DFT results

crystal, system, method, remark, "barrier along the proposed path, relative to the separately adsorbed reactants [eV]"
HfBr* + H* ⟶ Hf* + HBr* over the Si termination of HfSi(210) (axes b < c < a), -, optB88-vdW//rev-vdW-DF2, "the same calculation in rev-vdW-DF2 missed its lab check; no saddle, and the path may rise further", 2.66
HCl_ads + O_ads -> OH_ads + Cl_ads on RhAl(110) (mixed Al/Rh-terminated), -, r²SCAN+rVV10//rev-vdW-DF2, "the same calculation in rev-vdW-DF2 missed its lab check; no saddle, as the path falls straight to the products; the top lies below the separated reactants or products", -0.14
reaction Mo(CH2CHCH2)Cp(CO)2* + O* → Mo(CH2CHCH2)Cp(CO)* + CO2* on Mo(110) precovered with 9.1 O per nm², 1.75 nm² surface supercell, rev-vdW-DF2, "this method missed its lab check on clean surfaces' barriers; the barrier may be too high, as the path starts above the reactants' lowest state; a lower path, on which other bonds change too, may exist; no saddle, and the path may rise further", 1.81
reaction HCl* + O* → OH* + Cl* on Mo/N-terminated β-Mo2N(001), -, r²SCAN+rVV10//rev-vdW-DF2, "the same calculation in rev-vdW-DF2 missed its lab check; no saddle, as the path falls straight to the products", 0.05
the reaction Ir(acac)(CO)2* + O* → Ir(CH3C(O)CHC(CH2)O)(CO)2* + OH* on Ir(100), acac: acetylacetonate, rev-vdW-DF2, this method missed its lab check; no saddle was found on the path, 0.72
ε-TaN(10-11) surface reaction Ta(CH3)3(NH2)Cl2(ad) + H(ad) → Ta(CH3)2(NH2)Cl2(ad) + CH4(ad) (N termination), -, RPBE//rev-vdW-DF2, "a bond is so stretched that an adsorbate may be little more than its pieces; a pose with a barely broken bond is lower; the barrier may be far too high, as the path may not begin at the reactant's lowest pose; the path may not begin at the reactant's pose; no saddle, as the path falls straight to the products", 1.32